Experimentally, Cu2OCl2 (Fddd) has an ordered moment of 0.66 μB (single crystal, for Cu, single-crystal neutron diffraction). With r2SCAN+U, we obtain for Cu2OCl2 [Fddd] a largest atomic moment of 0.62 μB, a magnetisation of 0.00 T and a lead of parallel spins over the best other order of -13 meV per magnetic atom.